DFT results

| formula | symmetry | system | theory | remark | result |
|---|---|---|---|---|---|
| Rb5HBr3F | Cm, monoclinic | - | SevenNet-l3i5 (machine-learned potential) | without LO-TO splitting | highest-frequency Γ mode without LO–TO splitting 694 cm^-1 |
| sodium silver gold telluride Na2AgAuTe2 | P-6m2, hexagonal | - | DFT (LDA) | - | density of states within about 0.2 eV of the Fermi energy 0.027 states/eV per atom |
| intermetallic V2CrW3Pt6 | C2/m, monoclinic | - | DFT (r2SCAN) | not the ground state | density of states within about 0.4 eV of the Fermi energy 0.665 states/eV per atom; spin polarisation in the vicinity of the Fermi level 15.92 %; max. atomic spin moment m_s 3.005 Bohr magnetons |
| hafnium niobium vanadium sulfide Hf2Nb3V3S12 | P1, triclinic | - | hybrid DFT (HSE06) | - | formation energy per atom -1.18 eV per atom |
| Heusler MnCo2Si | Fm-3m, cubic | under biaxial strain of -1% in the (001) plane | PBEsol+DMFT | - | largest local d moment surviving at long times in the paramagnet 3.271 Bohr magnetons; max. instantaneous d moment 3.476 Bohr magnetons |
| ordered In0.25Ga0.25Al0.5P | P-42m, tetragonal | - | PBEsol on HSE06 bands with spin–orbit coupling | - | hole mobility at room temperature averaged over x, y and z 137.2 cm²/Vs; in-plane (ab) hole mobility at room temperature 142.8 cm²/Vs; out-of-plane (c-axis) hole mobility at room temperature 126.0 cm²/Vs; hole mobility parallel to the applied stress at room temperature 126.0 cm²/Vs; 300 K mobility of holes averaged over directions perpendicular to the stress 142.8 cm²/Vs |
| ordered Zr0.25Hf0.75N | I4/mmm, tetragonal | - | r²SCAN+SOC | - | atomic volume 11.7 Å³/atom |
| Li6YLuAs4 | C2/m | +2% biaxial strain in the (100) plane | hybrid DFT (HSE06) | - | frequency of the lowest Γ-point optical mode (negative values denote imaginary frequencies) 80.81 cm^-1 |
| beryllium copper indium sulfide Be2CuInS4 | I-42m, tetragonal | at the lattice parameters of Be2CuGaS4 | DFT (r2SCAN) | without LO-TO splitting | highest-frequency Γ mode without LO–TO splitting 583 cm^-1 |
| titanium tin oxide TiSnO4 | I-4m2, tetragonal | under biaxial strain of +1.5% in the (001) plane | mBEEF | - | elastic strain energy 4.326 meV/atom; average in-plane stress (tensile positive) 4.054 GPa |
| intermetallic Hf3Ag2AuZn6 | Immm, orthorhombic | - | DFT (r2SCAN) | - | formation energy per atom -0.12 eV per atom |
| antiperovskite Ca3NSb | - | at 3 GPa | DFT-PBEsol | without LO-TO splitting | highest-frequency Γ mode without LO–TO splitting 346 cm^-1 |